Calculations on WGeO₄ (I4₁md, No. 109) with PET-OMAD-S (machine-learned potential) (remark: doubtful: the cell and its end members may not have kept one structure) yield an alloy formation enthalpy from the P42/mnm parent compounds GeO₂ and WO₂ of 109.8 meV/atom.
With PET-OMAD-S (machine-learned potential), we obtain for W₃GeO₈ (Immm, No. 71) (remark: doubtful: the cell and its end members may not have kept one structure) an alloy formation enthalpy from the P42/mnm parent compounds GeO₂ and WO₂ of 86.64 meV/atom.